Simulation summary

GW (G0W0 from r²SCAN) predicts that Ca2O3S3Zr2 (space group Fmm2, #42) has a theoretical E_g of 2.82 eV.
r²SCAN+rVV10 predicts that Se3W (space group P-421m, #113) has a theoretical E_g of 0.00 eV.
DFT-HSE06 gives ε-FeSi (space group P213, #198) (biaxially strained by -1.5% in the (110) plane) a theoretical E_g of 1.48 eV. Experimentally, unstrained FeSi (ε, B20, P213) has a band gap of 0.06 eV.
DFT-HSE06 gives HfS2 (space group R-3m, #166) (cell parameters taken from MoS2) a theoretical E_g of 0.00 eV. Measurements on HfS2 (P-3m1) find a band gap of 1.96 eV (n-type).